{"formula": "CNTi4", "sg": "#14", "xc": "r2SCAN with the coupling to phonons", "γ (r2SCAN) [mJ/(mol K²)]": 10.16}
{"formula": "NbGa3", "sg": "I4/mmm", "xc": "r2SCAN with the coupling to phonons", "γ (r2SCAN) [mJ/(mol K²)]": 1.69}
{"formula": "La2Pt4Cu3", "sg": "Cmce", "xc": "r2SCAN with the coupling to phonons", "γ (r2SCAN) [mJ/(mol K²)]": 10.96}
{"formula": "HgPd6Te2", "sg": "#107", "xc": "r2SCAN with the coupling to phonons", "γ (r2SCAN) [mJ/(mol K²)]": 16.59}
{"formula": "Ta2Te", "sg": "#129", "xc": "r2SCAN with the coupling to phonons", "γ (r2SCAN) [mJ/(mol K²)]": 15.86}
{"formula": "AlRu3Si2", "sg": "#51", "xc": "r2SCAN with the coupling to phonons", "γ (r2SCAN) [mJ/(mol K²)]": 2.64}
{"formula": "C2NbTh", "sg": "#166", "xc": "r2SCAN with the coupling to phonons", "γ (r2SCAN) [mJ/(mol K²)]": 6.18}
{"formula": "HoPt", "sg": "Pnma", "xc": "r2SCAN with the coupling to phonons", "γ (r2SCAN) [mJ/(mol K²)]": 3.12}
{"formula": "Pt7CdSb2", "sg": "I4/mmm", "xc": "r2SCAN with the coupling to phonons", "γ (r2SCAN) [mJ/(mol K²)]": 12.39}
{"formula": "CN3Zr4", "sg": "#166", "xc": "r2SCAN with the coupling to phonons", "γ (r2SCAN) [mJ/(mol K²)]": 9.15}
{"formula": "SrCa3Cu", "sg": "P21/m", "xc": "r2SCAN with the coupling to phonons", "γ (r2SCAN) [mJ/(mol K²)]": 12.55}
{"formula": "Au2HgIn2Sn", "sg": "#160", "xc": "r2SCAN with the coupling to phonons", "γ (r2SCAN) [mJ/(mol K²)]": 7.98}
{"formula": "CHf2Sn MAX phase", "xc": "r2SCAN with the coupling to phonons", "γ (r2SCAN) [mJ/(mol K²)]": 5.17}
{"formula": "NiPd2Sn4", "sg": "C2/m", "xc": "r2SCAN with the coupling to phonons", "γ (r2SCAN) [mJ/(mol K²)]": 6.81}
{"formula": "B7Ho3Ir", "sg": "#63", "xc": "r2SCAN with the coupling to phonons", "γ (r2SCAN) [mJ/(mol K²)]": 6.87}
{"formula": "C4O3Zr8", "sg": "#166", "xc": "r2SCAN with the coupling to phonons", "γ (r2SCAN) [mJ/(mol K²)]": 14.29}
{"formula": "SmPtGe", "sg": "Pnma", "xc": "r2SCAN with the coupling to phonons", "γ (r2SCAN) [mJ/(mol K²)]": 5.16}
{"formula": "PtAg3", "sg": "Pm-3m", "xc": "r2SCAN with the coupling to phonons", "γ (r2SCAN) [mJ/(mol K²)]": 3.35}
{"formula": "Ni2Sc3Zn3", "sg": "#189", "xc": "r2SCAN with the coupling to phonons", "γ (r2SCAN) [mJ/(mol K²)]": 20.71}
{"formula": "AgSSc3", "sg": "#62", "xc": "r2SCAN with the coupling to phonons", "γ (r2SCAN) [mJ/(mol K²)]": 10.14}
{"formula": "CLu3O2", "sg": "#15", "xc": "r2SCAN with the coupling to phonons", "γ (r2SCAN) [mJ/(mol K²)]": 3.39}
{"formula": "B6Hf3Nb2", "sg": "#65", "xc": "r2SCAN with the coupling to phonons", "γ (r2SCAN) [mJ/(mol K²)]": 8.28}
{"formula": "Al7GeSr2", "sg": "#99", "xc": "r2SCAN with the coupling to phonons", "γ (r2SCAN) [mJ/(mol K²)]": 10.94}
{"formula": "In3Nd2Zn2", "sg": "#63", "xc": "r2SCAN with the coupling to phonons", "γ (r2SCAN) [mJ/(mol K²)]": 6.97}
{"formula": "AuLaTl2", "sg": "#139", "xc": "r2SCAN with the coupling to phonons", "γ (r2SCAN) [mJ/(mol K²)]": 9.43}
{"formula": "Ho2Rh3Sn5", "sg": "#36", "xc": "r2SCAN with the coupling to phonons", "γ (r2SCAN) [mJ/(mol K²)]": 13.23}
{"formula": "Ga8Ho3Pd3", "sg": "#71", "xc": "r2SCAN with the coupling to phonons", "γ (r2SCAN) [mJ/(mol K²)]": 14.94}